Task: estimate the HSE06 result for a single oxygen vacancy near the interface between (100)-oriented orthorhombic Hf0.5Zr0.5O2 and the amorphous Al2O3 beneath it (0.1 Å into the orthorhombic Hf0.5Zr0.5O2 from interface 2, at a site bonded to 1 Al + 1 Hf + 1 Zr) (remark: one site in one model; a metastable level; this method missed its lab check; includes rebonding).
Answer: vertical charge transition level (+1 → 0, at the charge-+1 geometry) above the valence band edge of orthorhombic Hf0.5Zr0.5O2 5.52 eV, energy gained by relaxing the defect in charge state 0 from the geometry of charge state +1 1.56 eV, vertical charge transition level (0 → +1, at the charge-0 geometry) above the valence band edge of orthorhombic Hf0.5Zr0.5O2 2.30 eV, energy gained by relaxing the defect in charge state +1 from the geometry of charge state 0 1.66 eV and 1D configuration coordinate offset ΔQ, charge states +1/0 7.9 amu^½ Å